Task: estimate the hybrid DFT (HSE06) result for neutral Sb_Sn in Sr3Sn4Sb (I4/mcm) (relative to the pure elements, supercell of 32 atoms) (remark: doubtful: it includes the strain energy of another functional's geometry).
Answer: formation energy -0.48 eV

Q: What does PET-MAD-S 1.6 (machine-learned potential) give for the (001) surface of Ta3Au2 (I4/mmm) (7.6 Å film)?
A: The surface energy is 1.57 J/m2.

Q: What does r2SCAN+D3(BJ)-ATM+SOC give for the (100) surface of MgLaPdSi2 (I-4m2) (10.4 Å film) (remark: doubtful: it includes the strain energy of another functional's geometry)?
A: The surface energy is 1.62 J/m2.

Task: estimate the DFT (r2SCAN) result for the (311) face of purple gold (AuAl2) (9.1-Å-thick slab).
Answer: mean distance to the nearest neighbour 2.566 Å, distance between the film's outermost nuclei 7.944 Å and shortest distance between two atoms 2.536 Å

Q: What does OFR2 give for ordered Ta0.5Nb0.5PtSi (Pmn2_1) (remark: doubtful: it includes the strain energy of another functional's geometry)?
A: The energy of mixing from NbPtSi and TaPtSi in the Pnma structure is -1.886 meV/atom.

Q: What does HISS+SOC give for the (100) face of Ta5Cr (Cmmm) (9.2-Å-thick slab)?
A: The density of states within about 0.2 eV of the Fermi level is 0.849 states/eV per atom.

Task: estimate the r2SCAN-L result for P substituting for Se (next to 1 Ta and 2 W) in Ta2NbWSe8 (Pmm2) (1 in 16).
Answer: density of states within about 0.4 eV of the Fermi level 0.544 states/eV per atom

Q: What does DFT-PBEsol give for Bi_Zr in Pb3Zr2TiO9 (Cm) (1 out of 6)?
A: The net spin moment of the cell is 1 μB and the largest spin moment on one atom is 0.159 μB.

Task: estimate the hybrid DFT (HSE06) result for Zn_Ti in karrooite (MgTi2O5) (Cmcm) (1 out of 12).
Answer: substitution energy 10.22 eV

Q: What does DFT (r2SCAN) give for Hg3TeSe2 (Cmc21)?
A: The shear modulus (Hill average) is 13.17 GPa, the Young's modulus (Hill average) is 36.07 GPa, the Poisson's ratio (Hill average) is 0.369, the longitudinal speed of sound in a polycrystal is 2.855 km/s, the transverse speed of sound in a polycrystal is 1.302 km/s and the elastic Debye temperature is 138.2 K.

Q: What does hybrid DFT (HSE06) give for Bi_Se in MgSe (P4_2/mnm) (1 out of 16)?
A: The lattice constant a is 7.217 Å, the lattice constant c is 4.318 Å, the mean distance from the doped site to its 4 nearest neighbours is 2.848 Å and the change in volume per atom is 2.057 %.

Q: What does HISS give for the (100) face of Au2Cu2SnSb (I4mm) (8.3-Å-thick slab) (remark: doubtful)?
A: The density of states within about 0.2 eV of the Fermi level is 0.277 states/eV per atom.